PBE+D3(BJ) gives a 2D sheet of GaInSeTe in P3m1 (layer number N = 1) a formation energy from the elements of -0.26 eV per atom.
SevenNet-0 (machine-learned potential) gives Hf3O8 in Cmmm a formation energy from the elements of -2.53 eV per atom.
PET-OMAD-S+D3(BJ) (machine-learned potential) gives a 2D sheet of tetradymite-type Sb2SeTe2 (layer number N = 1) a formation energy from the elements of -0.05 eV per atom.
PET-OMAD-S+D3(BJ) (machine-learned potential) gives In7As6Sb in I-4m2 a formation energy from the elements of -0.10 eV per atom.